Y₄ScAl₅ (space group #123) / PET-OMat-S (machine-learned potential) / lowest zone-centre optic mode frequency (negative when imaginary): 71.46 cm-1
Ba₂NiAgAs₂ (space group #187) / HSE06 / average DOS within approximately ±0.2 eV of the Fermi level: 0.242 states/eV per atom
ordered In₀.₂₅Al₀.₂₅Ga₀.₅As (space group #82) / vdW-DF3-opt2 / formation energy referenced to the I4̄2m phases of InGa₃As₄ and InAl₃As₄: 2.511 meV atom⁻¹
YNiHgGe₂ (space group #119), +2.25% biaxial strain parallel to (001), zero out-of-plane strain / MACE-MPA-0 (machine-learned potential) / lowest zone-centre optic mode frequency (negative when imaginary): -50.05 cm-1
LaOH (space group F-43m) / SG4 / volume per atom: 14.7 Å³ per atom
SrPdO₃ (space group #182) / r2SCAN (remark: doubtful) / electron effective mass m*: 2.15 mₑ
Ca₄N₂HI (space group #166) / HSE06 / computed energy gap: 3.05 eV
SnAuAgIn (space group P42/mmc) / HSE06 / volume per atom: 21.2 Å³ per atom
AlSI (space group #12) / HSE06+D3(BJ) / computed energy gap: 2.66 eV
MnFeZn₄ (space group #123), uniaxial strain ε = -0.8% along [100] / PET-OMat-S (machine-learned potential) / volume per atom: 13.6 Å³ per atom
ordered HfSn₀.₅Ge₀.₅O₄ (space group #35) / PET-OMat-S (machine-learned potential) (remark: without LO-TO splitting) / highest-frequency Γ mode without LO–TO splitting: 763 cm-1
Ga3AlPAs3 (space group Pmm2) / PBEsol / volume per atom: 22.1 Å³ per atom